At the one-shot HSE06 on r²SCAN+rVV10 orbitals and geometries level, an unsupported (100) nanosheet comprising 8 cationic layers of t-Hf<sub>0.5</sub>Zr<sub>0.5</sub>O<sub>2</sub> (P42/nmc) (indexed on a 3.6 × 3.6 × 5.2 Å cell, Hf and Zr in alternate planes, with 1 × (3 O replaced by 2 N) on each face per 37 Å² cell) (remark: not checked against measurements; it may have no barrier to the lower form; only metastable; the k-mesh can miss a band edge) shows an ionization energy (IE) on the side with the higher vacuum energy of 6.25 eV, an ionization energy of the surface with the lower vacuum level of 6.03 eV, a depth of the conduction band minimum below the higher of the two surface vacuum levels of 1.83 eV, a depth of the conduction band minimum below the lower of the two surface vacuum levels of 1.60 eV and a calculated E<sub>g</sub> (counting any surface states) of 4.42 eV.